Computed values

With r²SCAN+rVV10, we obtain for yttrium aluminum carbide (Y₃AlC₃) (space group Pmma) a formation energy of -0.5 eV/atom.